First-principles data

monoclinic InSbS (P2_1/m) by hybrid DFT (HSE06) -> calculated smallest direct gap 1.833 eV
orthorhombic SrAl2GaGe (Imm2) by hybrid DFT (HSE06) -> electronic DOS in a window of about ±0.2 eV centered on the Fermi energy 0.245 states/eV per atom
orthorhombic MgRuGa (Pmmm), (100) plane strained biaxially by +1.6% by DFT (r2SCAN) -> electronic DOS in a window of about ±0.2 eV centered on the Fermi energy 0.640 states/eV per atom, average Fermi velocity 4.350 10⁵ m/s, strain-induced change in total energy 4.336 meV atom⁻¹, average in-plane stress (tensile positive) 1.950 GPa
tetragonal PbCd2Hg2Se5 (I-4m2) by hybrid DFT (HSE06) -> calculated E_g 0.90 eV
cubic Ba2InPO6 (Fm-3m) by OFR2 -> ΔE_f -2.32 eV/atom
Mg3N2 (P63/mmc), +1% biaxial strain in the (0001) plane by DFT (r2SCAN) -> atomic volume 12.7 A^3/atom
MgPd2Ag (P4/mmm), on the lattice of MgPd2Zn by DFT (PBEsol) -> phonon contribution to the basal-plane electrical resistivity at 300 K 2.773 μΩ-cm, ρ_ph(300 K) along c 2.890 μΩ-cm, e-ph coupling constant 0.111, mean free path of electrons at 300 K 41.48 nm
Ti2TaMo3 (P3m1) by EAM (force field) -> shear modulus (VRH average) 76.47 GPa, E_Hill 200.3 GPa, elastic constant C11 291.7 GPa, elastic constant C12 120.4 GPa, elastic constant C13 110.8 GPa, elastic constant C33 312.0 GPa
monoclinic TaOCl2Br (C2/m) by HSE06+D3(BJ) -> ΔE_f -1.83 eV/atom
RbYIn2F6 (R3) by SevenNet-0 (machine-learned potential) -> shear modulus (VRH average) 6.72 GPa, E_Hill 16.79 GPa, elastic constant C11 29.37 GPa, elastic constant C12 14.71 GPa, elastic constant C13 7.89 GPa, elastic constant C33 8.10 GPa
NiAs-type MgTe (P6_3/mmc), ε_biax = +3% in the (11-20) plane, all other strains zero by DFT (PBEsol) -> minimum optical phonon frequency ω_min at the Γ point (imaginary modes negative) 82.26 cm^-1, average electronic part of the relative permittivity 9.142, long-wavelength refractive index n_∞ averaged over polarisation directions 3.024
rhombohedral Y2Ga2AlN5 (R3m) by PET-MAD-S 1.6 (machine-learned potential) -> ΔE_f -1.05 eV/atom
cubic InGa (Fd-3m) by hybrid DFT (HSE06) (remark: doubtful) -> average Fermi velocity 11.59 10⁵ m/s
monoclinic Ba2Pd2TeSe (C2/m) by r²SCAN+SOC (remark: doubtful: it includes the strain energy of another functional's geometry) -> enthalpy of mixing ΔH_mix from the P63/mmc end members BaPdTe and BaPdSe 9.356 meV atom⁻¹
orthorhombic CsKAuBi (Ama2) by DFT (PBEsol) -> atomic volume 38.8 A^3/atom
monoclinic ZnSc2GeN4 (Pm) by DFT (r2SCAN) -> minimum optical phonon frequency ω_min at the Γ point (imaginary modes negative) 117.8 cm^-1, average electronic part of the relative permittivity 6.193, long-wavelength refractive index n_∞ averaged over polarisation directions 2.489